Computed values

When the band of the in-plane vibration of H bonded to three Ir (the 2nd highest in wavenumber of 3 such; one mode per cell) at the reacting site after the step SiH3* → SiH2* + H* (earlier: SiH4 dissociates at its bond to H) on uncovered (111) face of iridium (A_cell = 1.0 nm²) is calculated with rev-vdW-DF2 (remark: such values missed their lab check in r2SCAN+rVV10; one H had left the Si atom beforehand, which the equation doesn't show; the product may have lower forms), the harmonic vibrational frequency is 416 1/cm.
When the reaction O-Mn(iPr-amd)* + H2O → O-Mn(OH)* + HiPr-amd (co-reactant's ligand exchange; following O-H* + Mn(iPr-amd)2 → O-Mn(iPr-amd)* + HiPr-amd; the grafted Mn is bonded to one O and one OH of the surface; iPr-amd = N,N'-diisopropylacetamidinato) on SiO2(101) surface (α-cristobalite) bearing 4.9 OH/nm² as single silanols (lateral cell area of 1.63 nm²) is calculated with rev-vdW-DF2//r2SCAN+rVV10 (remark: r2SCAN+rVV10 missed its lab check on barriers; a higher saddle may lie on the way; a lower path may exist; the saddle may be that of another motion), the activation energy from the adsorbed state is 0.66 eV, the transition-state energy relative to the separated reactants is -0.12 eV, the reverse reaction barrier relative to the adsorbed product state is 0.88 eV and the effective energy barrier including the desorption step (largest climb from any state to any later state) is 1.58 eV.